GGA-PBEsol run on amorphous SiO2 with 4.1 OH per nm², band of the Si-O stretch of O bonded to Hf and Si (the higher in wavenumber of 2 such; one mode per cell) at the reacting site before the step O-H* + (O)2Hf(C5H5)(NMe2)* → (O)3Hf(C5H5)* + HNMe2 (earlier: HfCp(NMe2)3 binds at O-H and loses NMe2 as HNMe2, then the grafted group loses NMe2 as HNMe2 to another O-H), 1.5 nm² cell (remark: not checked against measurements; one small patch, and a learned potential made the glass; rough, from few k-points) finished: total in-plane IR intensity per cell (both components added) = 64 km/mol